DFT results

WCo2Ni [P4/mmm] | r²SCAN | reflectance at 450 nm: 66 % | reflectance at 550 nm: 65 % | reflectance at 633 nm: 66 % | reflectance at 650 nm: 66 %